| Compound | Case | Functional | Remark | Result |
|---|---|---|---|---|
| C-decorated Σ17 [001](530) symmetric tilt GB of bcc-W | solute coverage 1.14 atoms/nm² | DFT (PBEsol) | the same calculation in r2SCAN missed its lab check | energy change on moving the solute from its most stable bulk W site to the most stable segregation site (negative if bound) -2.73 eV |
| N diffusion along the coincidence interface of W(001) with TiN(001) | 8:9 coincidence cell, rotation angle 45°, TiN strained by -0.2% and -0.2% | DFT (PBEsol) | the same calculation in r2SCAN missed its lab check; an idealized interface; metastable, as the host can rebuild around the defect | segregation energy, E_seg, with respect to the most stable bulk site in W (negative for attraction) -3.26 eV |